Calculated properties

Mg2SSe [Pmmn], (010) surface, 21.3 Å film
functional: optB86b-vdW
calculated band gap: 2.0 eV

Pd3NbZr4, (110) thin film, t ≈ 7 Å, outermost Pd atoms replaced with Ni
functional: hybrid DFT (HSE06)
calculated band gap: 0.0 eV

AgS2 [#69], isolated sheet, 2 ML
functional: HSE06+D3(BJ)
calculated band gap: 0.3 eV

GeSeTe [#11], isolated sheet, number of layers: 1
functional: r2SCAN+rVV10
calculated band gap: 0.2 eV

Au3AgTa8 [#1]
functional: DFT (PBEsol)
remark: doubtful: it relaxed to a cell whose proportions differ from the given one's by over 8%
calculated band gap: 0.0 eV

BiSc2O(001) surface [#129], 8.3 Å thick film
functional: HSEsol
calculated band gap: 0.0 eV

MnScGe [#129]
functional: HSE03
calculated band gap: 0.0 eV

ZrNi5Al4 [P4/mmm], (110) surface, 4.1 Å film
functional: DFT (PBEsol)
calculated band gap: 0.0 eV